Computed values

With DFT (r2SCAN), we obtain for Ti5Pt4Au (space group P4/mmm, tetragonal) a mean Bader effective charge Q_B of Ti of 1.39 e, a mean Bader effective charge Q_B of Pt of -1.43 e and a mean Bader effective charge Q_B of Au of -1.23 e.
With DFT (r2SCAN), we obtain for HfZrTiNi3PdAs4 (space group Pm, monoclinic) a n(As 4p) per atom summed over filled states of 3.8 and an occupied As 4p band centre relative to E_F of -4.37 eV.